Calculated properties

Calculations on cristobalite-type boron orthophosphate (I-4) (-1.5% uniaxial strain along [110], other dimensions held) with DFT-r2SCAN yield an ε(0) of 5. Calculations on Ni3CoGeSi3 (Pm) with DFT-PBEsol yield a lattice parameter a of 5.202 angstrom, a lattice parameter b of 3.256 angstrom, a unit-cell edge length c of 5.687 angstrom, a ρ of 6.755 g/cm3, a ⟨dNN⟩ of 2.269 angstrom and a lattice angle β of the conventional cell of 90.05 °.